With DD-r2SCANH with spin-orbit coupling, we obtain for monoclinic Tl2Cu2GeS4 [P2/c] an excess of the smallest direct bandgap over the fundamental bandgap at the DD-r2SCANH level of 0.24 eV.